Computed values

Compound & Functional & Remark & Hole conductivity effective mass (directional harmonic mean) [m_0] \\
\hline
gamma-WO3 & DFT (r2SCAN) & doubtful & 1.875 \\